Calculated properties

According to r2SCAN meta-GGA, Zn3Rh6NbHf2 [#71] (-1.5% axial strain in the [010] direction) has a volume of 14.9 Å³ per atom.